Formula	System	Method	Remark	Result
oxygen vacancy near the HfSiO₄/Si(001) interface	0.4 Å into the amorphous HfSiO4 from interface 1, the upper (001) face of Si against HfSiO4	TASK	one site in one model; one charge is only metastable; the same calculation in HSE06 missed its lab check	Fermi energy relative to the Si VBM at which charge states +1 and 0 are equally stable -0.40 eV
interstitial K near the Si₄O₅N₂/Si(001) interface	0.3 Å into the Si from interface 2, bonded to 1 H + 2 N + 6 O at charge +1, bonded to 1 H + 2 N + 2 O + 2 Si at charge -1	TASK	one site in one model; one charge is only metastable; includes a wider rearrangement of the stack; its depth differs with its charge; the same calculation in HSE06 missed its lab check	Fermi energy relative to the Si VBM at which charge states +1 and 0 are equally stable 3.13 eV; Fermi energy relative to the Si VBM at which charge states +1 and -1 are equally stable 2.00 eV
O vacancy with added 2 Cl near the interface of SiO2 on Si(001) (model 2)	0.8 Å into the Si from interface 1	TASK	one site in one model; one charge is only metastable; includes a wider rearrangement of the stack; the same calculation in HSE06 missed its lab check	Fermi energy relative to the Si VBM at which charge states +2 and 0 are equally stable -1.22 eV; Fermi energy relative to the Si VBM at which charge states +1 and 0 are equally stable -2.22 eV; Fermi energy relative to the Si VBM at which charge states 0 and -1 are equally stable 2.63 eV
interstitial H near the interface of Si3N4 on Si(111)	0.3 Å into the Si from interface 1, bonded to 1 N at charge +1, bonded to 1 Si at charge -1	DFT-HSE06	one site in one model; one charge is only metastable; this method missed its lab check	Fermi energy relative to the Si VBM at which charge states 0 and -1 are equally stable 1.32 eV; E_c − E(0/-1), Si -0.20 eV; E_t − E_v (0/-1), a-Si₃N₄ 2.81 eV; separation between the amorphous Si₃N₄ conduction-band edge and the 0/-1 trap level, E_C − E_t 1.63 eV